orthorhombic LiHo(CN2)2 [Pbcn]
functional: r2SCAN+rVV10
theoretical density: 4.15 g cm⁻³
E_compound − E_competing phases: 18 meV per atom

tetragonal BaFeSi2O6 [I4/m]
functional: r2SCAN+U
theoretical density: 4.01 g cm⁻³

orthorhombic NiMnCl4 [Fdd2]
functional: r2SCAN+U
theoretical density: 3.38 g cm⁻³
E_compound − E_competing phases: 51 meV per atom

tetragonal Ag2BaS2 [I4/mmm]
functional: r2SCAN+rVV10
theoretical density: 6.21 g cm⁻³
cohesive energy per atom: 3.99 eV per atom

trigonal MnFeSb2 [P-3m1]
functional: GGA-PBE
theoretical density: 7.99 g cm⁻³
E_compound − E_competing phases: 28 meV per atom
cohesive energy per atom: 3.54 eV per atom
DOS at EF: 0.54 per eV per atom

orthorhombic caesium tin bromide (CsSnBr3) [Pna2_1]
functional: r2SCAN+rVV10
theoretical density: 4.30 g cm⁻³
E_compound − E_competing phases: 0 meV per atom
cohesive energy per atom: 3.09 eV per atom

cubic TaCoGa8 [Pm-3m]
functional: r²SCAN
theoretical density: 7.12 g cm⁻³
cohesive energy per atom: 3.66 eV per atom
DOS at EF: 0.214 per eV per atom

orthorhombic LiAg2VO4 [Fdd2]
functional: r²SCAN
theoretical density: 4.74 g cm⁻³
cohesive energy per atom: 4.51 eV per atom

ScPtSi [Pnma]
functional: r²SCAN
theoretical density: 8.96 g cm⁻³
E_compound − E_competing phases: -56 meV per atom
cohesive energy per atom: 6.06 eV per atom
DOS at EF: 0.37 per eV per atom

triclinic Pd3BrCl5 [P-1]
functional: r2SCAN+rVV10
theoretical density: 4.55 g cm⁻³
E_compound − E_competing phases: 40 meV per atom
cohesive energy per atom: 3.00 eV per atom

monoclinic Sr2CuPdO4 [P2_1/m]
functional: r²SCAN
theoretical density: 5.77 g cm⁻³
E_compound − E_competing phases: 54 meV per atom
cohesive energy per atom: 4.73 eV per atom

triclinic Be2C3N6H3(NH2) [P1]
functional: GGA-PBE
theoretical density: 0.90 g cm⁻³
cohesive energy per atom: 4.97 eV per atom

rhombohedral ScV4N5 [R-3m]
functional: r²SCAN
theoretical density: 5.92 g cm⁻³
E_compound − E_competing phases: 94 meV per atom
cohesive energy per atom: 6.09 eV per atom
DOS at EF: 0.16 per eV per atom

orthorhombic RaAl2Te4 [Fddd]
functional: r2SCAN+rVV10
theoretical density: 5.09 g cm⁻³
E_compound − E_competing phases: 17 meV per atom
cohesive energy per atom: 3.76 eV per atom

orthorhombic BaNbO2N [Pmc2_1]
functional: GGA-PBE
theoretical density: 6.19 g cm⁻³
E_compound − E_competing phases: -34 meV per atom
cohesive energy per atom: 6.35 eV per atom

antifluorite sodium monoxide
functional: GGA-PBE
theoretical density: 2.36 g cm⁻³
E_compound − E_competing phases: -331 meV per atom
cohesive energy per atom: 2.96 eV per atom
experiment: density = 2.39 g/cm³ (298 K), cohesive energy = 881 kJ/mol, or 3.04 eV per atom (atomization energy of the solid, per formula unit)